a free-standing (101) film of 8 cation layers cut from polar orthorhombic (Pca21) ZrO2, polar axis c, at +3% biaxial strain, with 1 × (OH⁻ added on the positive face and H⁺ added on the negative face) per 39 Å² cell / r2SCAN+rVV10 (remark: not checked against measurements) / σ_11 for bulk material strained to match the film (axis 1 along the 5.21 Å in-plane cell edge, tension positive) 11.00 GPa / σ_22 for bulk material strained to match the film (axis 2 in-plane and perpendicular to the 5.21 Å cell edge, tension positive) 6.55 GPa / abs(σ_xy) of the bulk at equal strain (x ∥ 5.21 Å cell edge, xy = film plane) 0.04 GPa / surface stress f_xx (x along the 5.21 Å cell edge, tensile > 0) -2.03 N/m / τ_⊥ (surface stress normal to the 5.21 Å cell edge, tension positive) 2.57 N/m / shear surface stress along the 5.21 Å cell edge (absolute value) 0.46 N/m